Computed values

SnHfS2Se2, sheet; r²SCAN; EA 6.19 eV
CuCrO2 (C2/m); HSE06; computed E_gap 3.19 eV; vs experimental value: CuCrO2 (R-3m): band gap = 3.2 eV
ordered In₀.₇₅Ga₀.₂₅Se (P3m1), -1% isotropic strain within the (0001) plane; HSE06@PBE; computed minimum direct band gap 1.140 eV
Hf₂ZrVN₄ (Cmmm); PBEsol; E_f -1.67 eV atom⁻¹
Ta2O5 (Pbam); PBEsol; E_f -2.81 eV atom⁻¹; vs experimental value: Ta2O5 (phase not stated): formation enthalpy = -3.02 eV/atom (298 K)
SrRuN₂ (P4/nmm); PET-MAD-S 1.6 (machine-learned potential); lowest optical phonon frequency at Γ (imaginary shown as negative) 97.32 cm-1
NaCuS (P4/nmm), +3% (001) biaxial strain, out-of-plane dimension fixed; WC; computed minimum direct band gap 0.177 eV
Y3InGaN5 (R3m); LDA; lowest optical phonon frequency at Γ (imaginary shown as negative) 59.31 cm-1